Formula	Space group	Case	Theory	Result
YTiNO2	I212121	-	HSE06 hybrid DFT	theoretical energy band gap 2.49 eV
CaZnMg2O4	No. 25	-	DFT-LDA	static dielectric constant ε0 38.1
ordered In0.5Al0.5P0.25As0.75	No. 115	biaxially strained by +1% in the (110) plane	HSE12	frequency of the lowest Γ-point optical mode (negative values denote imaginary frequencies) 62.32 cm⁻¹
KAuO2	Cmcm	-	DFT-LDA	theoretical smallest direct gap 1.858 eV